Ba$_{2}$AgZn$_{3}$Sb$_{4}$ (C222, No. 21), Sn$_{\mathrm{Sb}}$ (site 1 of 3), substituted fraction x = 1/12
functional: HISS
electronic DOS in a window of about ±0.4 eV centered on the Fermi energy: 0.183 states/eV per atom

ScAgCuIn (F-43m), Pt substituting for Cu, 1 in 8
functional: BEEF-vdW
electronic DOS in a window of about ±0.4 eV centered on the Fermi energy: 0.413 states/eV per atom

Rh (Fm-3m)
functional: LDA
electronic DOS in a window of about ±0.2 eV centered on the Fermi energy: 1.310 states/eV per atom
Fermi velocity averaged over the Fermi surface: 6.082 10⁵ m/s

AuGaTe$_{2}$ (I$\bar{4}$2d, No. 122)
functional: BEEF-vdW
calculated HOMO-LUMO energy gap ΔE$_{HL}$: 0.026 eV